DFT results

compound, symmetry, theory, bulk modulus [GPa]
intermetallic Co2NiPt3, "Cmmm, No. 65", r2SCAN, 228
Ca2MgTe3, C2/m, r2SCAN+rVV10, 44
ZnBe3Te4 (zinc beryllium telluride), "P63mc, No. 186", r2SCAN, 56
Ti9N7 (titanium nitride), "C2/m, No. 12", r2SCAN, 243
intermetallic Cr2IrPt, "Cmcm, No. 63", r2SCAN, 208
Y2CI2, P-3m1, r2SCAN+rVV10, 39
ScTaC, F-43m, r2SCAN, 141
AlTi6O3 (aluminum titanium oxide), "I4mm, No. 107", r2SCAN, 163
Ba6Ti4Nb4O19 (barium titanium niobium oxide), "Fmm2, No. 42", r2SCAN, 133
Ag1 Au1 Hf1 Mg1 O4, "Pmma, No. 51", r2SCAN, 136
Hf1 O1 S1, "P4/nmm, No. 129", r2SCAN, 187
intermetallic Mn3Ni9Cd8In, "Pm, No. 6", r2SCAN, 45
intermetallic MnCo, "P4/mmm, No. 123", r2SCAN, 134
Al4 Cu1 Ge2 Na2 Pt1, "P4/nmm, No. 129", r2SCAN, 55
BiPtSe (bismuth platinum selenide), "P213, No. 198", r2SCAN, 101
Ge1 Ir2 O6, "Pmma, No. 51", r2SCAN, 284